Simulation summary

crystal; system; theory; remark; log10 A (s⁻¹), reaction from the adsorbed state, 250 °C; log10 of the forward rate constant from the adsorbed state (s⁻¹) at 250 °C
amorphous SiO2 with 4.1 OH per nm²; "reaction [C7H17NO2Si]H* + Ru(EtCp)2 → [C7H17NO2Si]Ru(EtCp)* + EtCpH (Ru(EtCp)2 = bis(ethylcyclopentadienyl)ruthenium) at a full inhibitor layer of (3-aminopropyl)triethoxysilane (bound by APTES + H* → SiC7H18NO2* + C2H6O; 1.4 per nm²), less one molecule per cell,, 1.45 nm² cell, gas at 10 Pa"; transition-state theory on r2SCAN+rVV10; "not checked against measurements; an unconfirmed saddle; one patch of a glass that a learned potential made; the slab has a lower form; with estimated vibrations"; 11.1; -17.7
amorphous HfO2 with 6.7 OH/nm²; reaction Hf(NMe2)4 → Hf(NMe2)3* + NMe2* (Hf(NMe2)4 = tetrakis(dimethylamido)hafnium), 1.19 nm² cell, gas at 10 Pa; transition-state theory on r2SCAN+rVV10; "this method missed its lab check on sticking probabilities; includes a rearrangement of the surface; one patch of a glass that a learned potential made; with estimated vibrations"; 12.0; 11.8
bare (111) face of copper; "reaction Hf(NMe2)4 → Hf(NMe2)3* + NMe2* (Hf(NMe2)4 = tetrakis(dimethylamido)hafnium) at a full inhibitor layer of butylphosphonic acid (bound by BuPO3H2 → PC4H10O3* + ½ H2; 5.4 per nm²), 1.48 nm² cell, gas at 10 Pa"; transition-state theory on r2SCAN+rVV10; "not checked against measurements; a surface atom is drawn up, over an unknown barrier; from a constrained structure, not a true saddle; its electronic state is in doubt; with estimated vibrations"; 9.9; -30.7
bare W(110); "reaction HfCp(NMe2)3 → Hf(C5H5)(NMe2)2* + NMe2* (HfCp(NMe2)3 = (cyclopentadienyl)tris(dimethylamido)hafnium) at a full inhibitor layer of pyridine (bound by pyridine → C5H4N* + ½ H2; 4.7 per nm²), 1.48 nm² cell, gas at 10 Pa"; transition-state theory on r2SCAN+rVV10; "not checked against measurements; from a constrained structure, not a true saddle; with estimated vibrations"; 8.2; -43.0